vdW-DF run on Mg2Si (space group P4/nmm, No. 129), neutral Si-site vacancy, supercell of 24 atoms (remark: doubtful) finished: average DOS within approximately ±0.4 eV of the Fermi level = 0.256 states/eV per atom
HSE06 run on mitrofanovite Pt3Te4 finished: average DOS within approximately ±0.4 eV of the Fermi level = 0.279 states/eV per atom
PBEsol run on Mn3IrRhSe8 (space group Cm) (remark: not the ground state) finished: average DOS within approximately ±0.4 eV of the Fermi level = 0.459 states/eV per atom, spin polarization ratio near the Fermi energy = -8.37 %, maximum site-projected spin moment = 4.157 μ_B, E_mix (ref. Mn3Rh2Se8 and Mn3Ir2Se8, both C2/m) = -0.168 meV/atom
r2SCAN run on Bi3InTe4 (space group I4/mmm, No. 139), neutral Te-site vacancy (next to 4 Bi and 2 In), supercell of 40 atoms (remark: doubtful) finished: average DOS within approximately ±0.4 eV of the Fermi level = 0.393 states/eV per atom
r2SCAN+SOC run on TaNbCu3Al3 (space group P4mm), neutral Cu vacancy (next to 4 Al, 4 Cu and 4 Nb), 32-atom cell finished: average DOS within approximately ±0.4 eV of the Fermi level = 0.508 states/eV per atom
LDA run on AgAl (space group P3m1, No. 156), substitutional Zn on the Al site (site 1 of 3), dopant: Zn, 3.7% finished: average DOS within approximately ±0.4 eV of the Fermi level = 0.298 states/eV per atom
r2SCAN+D3(BJ)+SOC run on ScTa5Nb3 (space group Imm2) finished: average DOS within approximately ±0.4 eV of the Fermi level = 1.308 states/eV per atom
r2SCAN+rVV10+SOC run on RuAl12 (space group Im-3), neutral C interstitial, 26-atom cell finished: average DOS within approximately ±0.4 eV of the Fermi level = 0.301 states/eV per atom
r2SCAN run on TiV2 (space group Fd-3m, No. 227), substitutional W on the Ti site, site fraction 1/8 finished: average DOS within approximately ±0.4 eV of the Fermi level = 1.979 states/eV per atom
optB88-vdW run on ScTi2Ru3 (space group P4/mmm), neutral Ti-on-Ru antisite (next to 6 Ru, 4 Sc and 4 Ti), 54-atom cell finished: average DOS within approximately ±0.4 eV of the Fermi level = 0.486 states/eV per atom
SOGGA run on Co4MoRhRuTa (space group Amm2, No. 38) finished: average DOS within approximately ±0.4 eV of the Fermi level = 0.907 states/eV per atom, E_mix (ref. TaMoRuCo5 and TaMoRuRh5, both Amm2) = 0.232 meV/atom
HSE06 run on HfTa2Nb5N8 (space group P1) finished: average DOS within approximately ±0.4 eV of the Fermi level = 0.211 states/eV per atom